P-type carriers in Ca₂SnTe₃ (Immm, no. 71) was studied in HSE06 + SOC, where its S (900 K, doping 1e+18 cm⁻³) equals 694 μV K⁻¹, its S (900 K, doping 1e+19 cm⁻³) equals 497 μV K⁻¹, its S (900 K, doping 1e+20 cm⁻³) equals 298 μV K⁻¹ and its S (900 K, doping 1e+21 cm⁻³) equals 92 μV K⁻¹. AsKO₃ (P2₁2₁2₁, no. 19) was studied in DFT (r2SCAN), where its gravimetric heat capacity at constant volume (298 K) equals 0.591 J g⁻¹ K⁻¹. CuGe₄Ho₂O₁₂ (P-1, no. 2) (at 300 K) was studied in DFT (r2SCAN), where its lattice thermal conductivity κL equals 4.0 W/m·K, its lattice thermal conductivity without isotope scattering equals 4.0 W/m·K, its κ_lat (grain size 100 nm) equals 2.9 W/m·K, its lattice component of thermal diffusivity equals 1.7 mm²/s, its CV equals 2.34 MJ/(m³ K) and its heat-capacity-weighted anharmonic linewidth (% of frequency) equals 2.0. Within r2SCAN + SOC, electrons in YBiS3 (P21/m) is found to have a S (900 K, doping 1e+18 cm⁻³) of -708 μV K⁻¹, a S (900 K, doping 1e+19 cm⁻³) of -510 μV K⁻¹, a S (900 K, doping 1e+20 cm⁻³) of -312 μV K⁻¹ and a S (900 K, doping 1e+21 cm⁻³) of -119 μV K⁻¹.